v2-sregTM gives neutral Va_Na (site 1 of 2) in KNa2YCl6 in R3 (30-atom supercell) a total magnetization of the cell of 1.078 Bohr magnetons and a largest atomic spin magnetic moment of 0.168 Bohr magnetons.